Calculated properties

## Li2MgTl [No. 216]
r²SCAN results
crystal density: 5.14 g/cm^3
cohesive energy (E_coh): 1.99 eV per atom
density of states at the Fermi level: 0.275 per eV per atom

## LuTeI [No. 63]
r²SCAN+rVV10 results
crystal density: 6.16 g/cm^3
decomposition energy ΔE_d (compound minus competing phases): 27 meV/atom
cohesive energy (E_coh): 4.37 eV per atom

## TaWB2 [No. 38]
r²SCAN results
crystal density: 14.91 g/cm^3
decomposition energy ΔE_d (compound minus competing phases): -7 meV/atom
cohesive energy (E_coh): 7.72 eV per atom
density of states at the Fermi level: 0.33 per eV per atom

## LiBiCl4 [P21/c]
r²SCAN+rVV10 results
crystal density: 3.93 g/cm^3
decomposition energy ΔE_d (compound minus competing phases): 35 meV/atom
cohesive energy (E_coh): 3.06 eV per atom

## LuNiZnIn4 [No. 123]
GGA-PBEsol results
crystal density: 8.99 g/cm^3
density of states at the Fermi level: 0.31 per eV per atom

## ThAuSn [No. 44]
r²SCAN results
crystal density: 12.11 g/cm^3
decomposition energy ΔE_d (compound minus competing phases): 52 meV/atom
cohesive energy (E_coh): 4.91 eV per atom
density of states at the Fermi level: 0.35 per eV per atom

## Ca2ReO5(CN) [No. 6]
r²SCAN+rVV10 results
crystal density: 3.88 g/cm^3
cohesive energy (E_coh): 5.83 eV per atom

## Li3Ni5FeO9 [C2/m]
r²SCAN+U results
crystal density: 5.39 g/cm^3
decomposition energy ΔE_d (compound minus competing phases): 23 meV/atom